Simulation summary

| compound | symmetry | case | theory | result |
|---|---|---|---|---|
| Be12Fe | #139 | Pt incorporated on the Fe sublattice, 1 in every 4 substituted | mTASK | average DOS within approximately ±0.4 eV of the Fermi level 0.145 states/eV per atom |
| Au4SnGeSb2 | #74 | - | r2SCAN-L | calculated band gap Eg 0.00 eV |